Computed values

PBEsol on HSE06 geometries gives the O-vacancy pair (O_N–V_B) in BN (boron nitride) in F-43m, cubic (charge +1, spin 3/2, about C3v symmetry, nucleus: B with 4 N at 1.56 Å, 3.82 Å from the atom with the most spin, mean of 6 alike) (remark: a state with opposed spins is lower; not HSE06's ground state) an isotropic ¹¹B hyperfine coupling a of 0.44 MHz, an axial ¹¹B hyperfine coupling b (A∥ = a + 2b) of 0.33 MHz, a quadrupole coupling eQVzz/h of ¹¹B of 0.04 MHz and a net spin on the atom (in its Voronoi cell) of 0.005 electrons.